Computed values

Calculations on orthorhombic MnFe4Si3 (Amm2, No. 38) with r2SCAN meta-GGA yield an E_form of the lowest-energy stoichiometric antisite pair of -0.23 eV.